First-principles data

- α-quartz SiO2(10-10) with 7.6 vicinal silanols per 100 Å², etch step (*O)SiF3 + HCl(g) → *OH + SiClF3(g) (HCl breaking the last Si-O back bond; once the site has reacted with 2 HF), 1.31 nm² cell: HSE06-D3(BJ)//r2SCAN+rVV10 computed band gap of the thin slab before the reaction step, including surface states 7.29 eV, vacuum-referenced highest occupied eigenvalue of the slab prior to the step -9.28 eV, position of the slab's lowest empty level prior to reaction, with the vacuum level set to zero -2.00 eV, computed electronic gap of the thin product slab (surface states included, no gas-phase products present) 7.48 eV, highest occupied eigenvalue of the reacted slab, referenced to the vacuum level, with no gas-phase products present -9.43 eV, slab LUMO energy vs. vacuum after reaction, with any gas-phase product removed -1.94 eV
- otherwise H-terminated Si(110), reaction GeCl3* + H* → GeCl2* + HCl(g) (elimination from an adsorbed fragment; the group's Cl leaves with the other site's H) at two bonded surface atoms (Si-GeCl3 and Si-H), 1.25 nm² cell: HSE06-D3(BJ)//r2SCAN+rVV10 (remark: its k-points omit Γ, so the gap may be too wide; the saddle may be that of another motion) computed thin-slab band gap with surface states for the activated complex 1.40 eV
- Cu2O(111) (clean surface), etch step Br2(g) → 2 Br (each on 1 Cu), with the surface's Cu-Cu formed, and Cu-Cu and Cu-Cu parted (Br2 breaking its Br-Br bond), 1.24 nm² cell: HSE06-D3(BJ)//r2SCAN+rVV10 (remark: the surface is metastable, as it has a lower form) computed band gap of the thin slab before the reaction step, including surface states 2.05 eV, vacuum-referenced highest occupied eigenvalue of the slab prior to the step -5.84 eV, position of the slab's lowest empty level prior to reaction, with the vacuum level set to zero -3.79 eV
- hydroxylated α-Al2O3(0001), with 5.1 terminal OH and 5.1 bridging OH per nm², reaction O-H* + ZnEt2 → O-ZnEt* + C2H6 (first ligand exchange), 1.37 nm² cell: HSE06-D3(BJ)//r2SCAN+rVV10 computed thin-slab band gap including surface states before the reaction 6.73 eV, position of the slab's highest filled level on the vacuum scale prior to the reaction step -8.36 eV, slab ε_LUMO referenced to the vacuum level (before reaction) -1.63 eV, computed thin-slab band gap with surface states for the activated complex 5.59 eV, computed final-state band gap Eg of the thin slab (with surface states, without any gas-phase product) 5.16 eV, E_HOMO (slab, vs. vacuum, after reaction, any gas product removed) -6.81 eV
- Ge(110):H (1 H per top Ge), etch step (*Ge)(*GeH)2Ge• + ClF3(g) → (*Ge)(*GeH)2GeF + ClF2(g) (the dangling bond taking F from ClF3), 1.36 nm² cell: HSE06-D3(BJ)//r2SCAN+rVV10 (remark: its k-points omit Γ, so the gap may be too wide) computed band gap of the thin slab before the reaction step, including surface states 1.14 eV, vacuum-referenced highest occupied eigenvalue of the slab prior to the step -5.04 eV, position of the slab's lowest empty level prior to reaction, with the vacuum level set to zero -3.90 eV
- β-Si3N4(0001) slab with 6.0 NH2 and 6.0 NH surface sites per nm², reaction Ga-N-H* + AlCl3 → Ga-N-AlCl2* + HCl (next cycle's ligand exchange; following N-H* + GaMe3 → N-GaMe2* + CH4 and then N-GaMe2* + NH3 → N-GaMe(NH2)* + CH4 and then N-GaMe(NH2)* + NH3 → N-Ga(NH2)2* + CH4; the grafted Ga is bonded to one N and one NH2 of the surface), 1.50 nm² cell: HSE06-D3(BJ)//r2SCAN+rVV10 computed thin-slab band gap including surface states before the reaction 4.24 eV, position of the slab's highest filled level on the vacuum scale prior to the reaction step -5.10 eV, slab ε_LUMO referenced to the vacuum level (before reaction) -0.86 eV
- GaAs(110) (clean surface), etch step CH3F(g) → CH3 (on 1 As) + F (on 1 Ga) (CH3F breaking its C-F bond), 1.35 nm² cell: HSE06-D3(BJ)//r2SCAN+rVV10 (remark: its k-points omit Γ, so the gap may be too wide) computed band gap of the thin slab before the reaction step, including surface states 2.03 eV, vacuum-referenced highest occupied eigenvalue of the slab prior to the step -5.70 eV, position of the slab's lowest empty level prior to reaction, with the vacuum level set to zero -3.67 eV, computed electronic band gap of the thin slab in the transition structure, with surface states included 2.04 eV, computed band gap of the thin slab with adsorbed products, including surface states 2.02 eV
- fluorinated β-Ga2O3(010) slab with a terminal F density of 2.9 nm⁻² and a bridging F density of 8.7 nm⁻², etch step *GaF3 + HCl(g) → *GaF3-Cl + H (on 1 O), where Cl is shared with Ga (HCl splitting its H-Cl bond), 1.37 nm² cell: HSE06-D3(BJ)//r2SCAN+rVV10 (remark: the surface is metastable, as it has a lower form) computed band gap of the thin slab before the reaction step, including surface states 4.51 eV, vacuum-referenced highest occupied eigenvalue of the slab prior to the step -9.85 eV, position of the slab's lowest empty level prior to reaction, with the vacuum level set to zero -5.34 eV, computed electronic band gap of the thin slab in the transition structure, with surface states included 3.28 eV
- otherwise uncovered AlN(10-10), reaction In(CH3)2* → InCH3* + CH3* (decomposition of an adsorbed fragment; the group's CH3 moves to a surface Al atom that is three or more bonds from its site, and its In atom bonds to a surface N atom that is two bonds from its site) at two bonded surface atoms (Al-H and N-In(CH3)2), 1.23 nm² cell: r2SCAN+rVV10 (remark: its k-points omit Γ, so the gap may be too wide; the saddle may be that of another motion) computed thin-slab band gap with surface states for the activated complex 3.22 eV
- clean AlN(0001)-2×2 with Al adatoms, neutral As atom on N's site, 1.00 nm² cell: HSE06-D3(BJ)//r2SCAN+rVV10 (remark: includes a rearrangement of the surface; its k-points omit Γ, so the gap may be too wide) computed gap of the thin slab with its surface states, with As in the sixth atomic layer 1.85 eV, highest occupied level of the slab (with As in the sixth atomic layer, relative to vacuum) -4.62 eV, lowest unoccupied level of the slab (with As in the sixth atomic layer, relative to vacuum) -2.77 eV
- hydroxylated monoclinic ZrO2(-111), with 2.3 terminal OH, 2.3 bridging OH and 2.3 H2O per nm², etch step *Zr + *OH + HF(g) + HF(g) → *Zr-F + HF(g) + H2O(g) (HF turning OH into H2O, with a second HF as the proton's relay), 1.33 nm² cell: r2SCAN+rVV10 computed band gap of the thin slab before the reaction step, including surface states 4.48 eV, computed electronic gap of the thin product slab (surface states included, no gas-phase products present) 4.47 eV